DFT results

| formula | symmetry | case | theory | remark | surface energy per unit area [J/m^2] |
|---|---|---|---|---|---|
| (10-17)-oriented Ni3Sc surface | R-3m, no. 166 | - | r2SCAN meta-GGA | - | 2.2 |
| (01-12)-oriented CrO3Rh surface | R-3, no. 148 | - | r2SCAN+U | - | 1.6 |
| Ba2AgGaO4 | P4/mmm | (102) surface | r2SCAN meta-GGA | - | 0.8 |
| HfZrRu4Si2 | P4/mmm | (100) surface | r2SCAN meta-GGA | may be polar | 2.3 |
| (100)-oriented zinc-blende manganese(II) telluride surface | - | another cut | r2SCAN+rVV10 | may be polar | 1.5 |
| YIrZn | Cmcm | (001) surface | r2SCAN meta-GGA | - | 1.4 |
| (14-50)-oriented Lu3Pd4 surface | R-3, no. 148 | - | r2SCAN+rVV10 | - | 1.5 |
| (10-11)-oriented C14Ta13Zn surface | R-3, no. 148 | - | r2SCAN meta-GGA | - | 2.1 |
| (210)-oriented LiO6TaTe surface | P42nm, no. 102 | - | r2SCAN meta-GGA | - | 1.4 |
| (001)-oriented BiLaO3 surface | Pnma, no. 62 | - | r2SCAN meta-GGA | perhaps lowered by a distortion | 0.3 |
| (111)-oriented CoFe3Sc2 surface | P4332, no. 212 | - | r2SCAN meta-GGA | - | 2.2 |
| (110)-oriented S4SiTh surface | P21/c, no. 14 | - | DFT (PBEsol) | - | 0.3 |
| KSc3Zr2S6 | P-3m1 | (01-13) surface | r2SCAN meta-GGA | - | 0.6 |
| (107)-oriented Ni2Pd2Pt5 surface | I4/mmm, no. 139 | - | r2SCAN meta-GGA | - | 1.8 |
| (01-1)-oriented HgIn6Te4 surface | P-1, no. 2 | - | r2SCAN+rVV10 | - | 0.4 |
| (130)-oriented CuKNd2S4 surface | Cmcm, no. 63 | - | r2SCAN meta-GGA | - | 0.5 |
| (20-23)-oriented AlN2Nb surface | P63mc, no. 186 | - | r2SCAN meta-GGA | may be polar | 2.2 |
| (0001)-oriented Ba2KPt8 surface | P3m1, no. 156 | another cut | r2SCAN meta-GGA | - | 0.9 |
| (010)-oriented BiCs3O surface | Cm, no. 8 | - | r2SCAN+rVV10 | - | 0.3 |
| rhombohedral Sb2Te3 | R-3m | (0001) surface | r2SCAN+rVV10 | - | 0.2 |
| In7AlAs8 | P3m1 | (21-30) surface | r2SCAN+rVV10 | - | 0.7 |
| NaZr2O2 | R-3m | (01-15) surface | r2SCAN meta-GGA | - | 0.8 |
| Li8TaO6 | P-1 | (01-1) surface | r2SCAN meta-GGA | - | 0.0 |
| (31-3)-oriented eta2-AlCu surface | - | - | r2SCAN meta-GGA | - | 1.4 |
| (021)-oriented BFHO4V surface | P212121, no. 19 | - | r2SCAN+U+rVV10 | perhaps lowered by a distortion | 0.5 |
| (201)-oriented PtZn3 surface | Cm, no. 8 | - | r2SCAN meta-GGA | - | 1.3 |
| (11-20)-oriented B4BiIn3O12 surface | R-3c, no. 167 | - | r2SCAN meta-GGA | - | 1.3 |
| (100)-oriented Bi15GdSSe16Te15 surface | P1, no. 1 | - | r2SCAN+rVV10 | - | 0.4 |
| Ca3Ag2Al7 | R-3m | (01-12) surface | r2SCAN meta-GGA | - | 1.0 |
| (101)-oriented AsCuRh surface | Pnma, no. 62 | - | r2SCAN meta-GGA | - | 1.0 |
| (-111)-oriented F12H12KN3Sn4 surface | P1, no. 1 | - | r2SCAN meta-GGA | perhaps lowered by a distortion | 0.1 |
| (011)-oriented CuKSe3Zr surface | Cmcm, no. 63 | - | r2SCAN meta-GGA | - | 0.4 |